| Formula | Symmetry | Method | Remark | Zn2As2O7–Cd2As2O7 mixing energy (P-1 endmembers as reference) [meV/atom] |
|---|---|---|---|---|
| Zn3CdAs4O14 | P1 | MACE-MPA-0 (machine-learned potential) | doubtful: the cell and its end members may not have kept one structure | 4.577 |
| triclinic ZnCdAs2O7 | P1 | HSE06 | doubtful: it includes the strain energy of another functional's geometry | 0.537 |